First-principles data

## Al₄GaN₅ (#71), under biaxial strain of -3.6% in the (001) plane
r2SCAN results
atomic volume: 8.0 Å³ per atom

## TaIr (#62)
r2SCAN+SOC results
remark: doubtful: it relaxed to a cell whose proportions differ from the given one's by over 8%
N(E) within ~0.2 eV of E_F: 0.403 states/eV per atom

## Sc₂HfRh₂ (#164)
PBEsol results
ΔH_f: -0.70 eV atom⁻¹

## Cu₃AgCl₄ (#121)
HSEsol results
remark: without LO-TO splitting
maximum zone-center phonon frequency (no LO-TO splitting): 245 cm⁻¹

## AuAg₂ (#12), under biaxial strain of -2.25% in the (001) plane
r2SCAN+D3(BJ)-ATM results
N(E) within ~0.2 eV of E_F: 0.242 states/eV per atom
elastic strain energy: 8.705 meV per atom
average of the two in-plane principal stresses (tension taken as positive): -3.969 GPa

## In₂GaAlSb₄ (#115)
r2SCAN results
conduction-band effective mass: 0.03 m0

## Ta₄ZnAlN₂ (#187)
PBEsol results
calculated band gap: 0.00 eV

## BaSrAsI (#160), under biaxial strain of -0.8% in the (112̄0) plane
r2SCAN results
min. optical phonon freq. at Γ (imag. as negative): 56.97 cm⁻¹

## NbVW (#164), +5.4% shear deformation between [0001] and [11̄00]
SevenNet-0 (machine-learned potential) results
elastic strain energy: 6.419 meV per atom
τ_shear: 2.408 GPa

## InGaY₄As₆ (#8)
LDA results
remark: doubtful: it includes the strain energy of another functional's geometry
ΔH_f: -0.80 eV atom⁻¹

## CuF₃ (#182)
HISS results
atomic volume: 10.8 Å³ per atom

## CsKRb₂Na₄Te₄ (#107)
HLE16 results
conduction-band effective mass: 0.34 m0